First-principles data

Crystal, Functional, Result
NiSb on BeTe(110), r²SCAN, interface energy per unit area 0.973 J m-2
Y5Si3 on Si(111), r²SCAN, interface energy per unit area 0.470 J m-2
Tl–BeTe(110) interface, r²SCAN, interface energy per unit area 0.189 J m-2
AuGa₂–GaP(001) interface, r²SCAN, interface energy per unit area 1.18 J m-2
NiSi–InP(110) interface, r²SCAN, interface energy per unit area 0.957 J m-2
interface between molybdenum and lead, r²SCAN, interface energy 1.40 J m-2; work of separation W_sep 1.94 J m-2
CaSi–Si(110) interface, r²SCAN, interface energy per unit area 0.565 J m-2
Sc on BAs(001), r²SCAN, interface energy per unit area -2.77 J m-2
Ni₃Si–SiGe(110) interface, r²SCAN, interface energy per unit area 0.958 J m-2
La–Si(111) interface, r²SCAN, interface energy per unit area -2.55 J m-2
Ga–Si(111) interface, r²SCAN, interface energy per unit area 0.671 J m-2
IrO₂–Si(110) interface, r²SCAN, interface energy per unit area -6.11 J m-2